First-principles data

- h-BN [P63/mmc], C on B's site next to C on N's site, at the measured lattice, charge 0, atom: B with 2 N at 1.44 to 1.45 Å and 1 C at 1.50 Å, 1.5 Å from the defect: r²SCAN ΔSCF (remark: such values missed their lab check, which had only other elements) change in boron 1s binding energy from its perfect-crystal value -1.19 eV, initial-state B 1s binding-energy shift with respect to the pristine crystal -0.96 eV, core-hole screening component of the boron 1s XPS chemical shift vs. the defect-free crystal -0.23 eV